First-principles data

Q: What does r2SCAN+U give for orthorhombic Ag2Cu2F5 (Imma)?
A: The principal EFG component Vzz at the Ag site is -4.47 ×10²¹ V/m² and the electric field gradient asymmetry η at the silver nucleus is 0.96.

Task: estimate the r2SCAN result for monoclinic NaLa2PtO6 (P21/c).
Answer: principal EFG component Vzz at the Na site 0.61 ×10²¹ V/m², electric field gradient asymmetry η at the sodium nucleus 0.86, magnitude of CQ(Na) 1.53 MHz, highest Na NQR frequency 0.853 MHz, principal EFG component Vzz at the La site -9.66 ×10²¹ V/m² and electric field gradient asymmetry η at the lanthanum nucleus 0.17

Task: estimate the r2SCAN+rVV10 result for monoclinic Ta2SiTe4 (P21/c).
Answer: principal EFG component Vzz at the Si site -7.51 ×10²¹ V/m² and electric field gradient asymmetry η at the silicon nucleus 0.59

Task: estimate the r2SCAN+rVV10 result for orthorhombic BeSeO4·4H2O (Cmce).
Answer: principal EFG component Vzz at the Be site 0.068 ×10²¹ V/m², electric field gradient asymmetry η at the beryllium nucleus 0.73, magnitude of CQ(Be) 0.087 MHz, highest Be NQR frequency 0.047 MHz, principal EFG component Vzz at the Se site -1.03 ×10²¹ V/m² and electric field gradient asymmetry η at the selenium nucleus 0.64

Task: estimate the r2SCAN result for monoclinic Cs5RbF6 (C2/m).
Answer: principal EFG component Vzz at the Rb site -0.26 ×10²¹ V/m², electric field gradient asymmetry η at the rubidium nucleus 0.53, magnitude of CQ(Rb) 0.849 MHz and highest Rb NQR frequency 0.444 MHz

Task: estimate the r2SCAN result for tetragonal Sc3NbRu4 (I4/mmm).
Answer: principal EFG component Vzz at the Nb site -0.60 ×10²¹ V/m², electric field gradient asymmetry η at the niobium nucleus 0.00, magnitude of CQ(Nb) 4.62 MHz and highest Nb NQR frequency 0.770 MHz

Task: estimate the r2SCAN result for olivine-type Mn2SiS4 (Pnma).
Answer: principal EFG component Vzz at the Si site -0.88 ×10²¹ V/m² and electric field gradient asymmetry η at the silicon nucleus 0.39

Task: estimate the r2SCAN result for orthorhombic La2UO6 (Immm).
Answer: principal EFG component Vzz at the La site -3.34 ×10²¹ V/m², electric field gradient asymmetry η at the lanthanum nucleus 0.79, magnitude of CQ(La) 16.6 MHz, highest La NQR frequency 3.32 MHz, principal EFG component Vzz at the U site -17.0 ×10²¹ V/m² and electric field gradient asymmetry η at the uranium nucleus 0.72